Computed values

Task: estimate the DFT (r2SCAN) result for O_i in amorphous InGaZnO4 with a low mass density of 4.75 g/cm³ (charge 0, as a peroxide ion, with O bonded to Ga at 1.91 Å, In at 2.21 Å, and O bonded to Zn at 2.06 Å, In at 2.22 Å) (remark: a learned potential made the glass).
Answer: O-O bond length 1.479 Å, highest harmonic wavenumber of the defect's atoms, with the host held 889 cm-1 and mean Bader charge of that O -0.71 e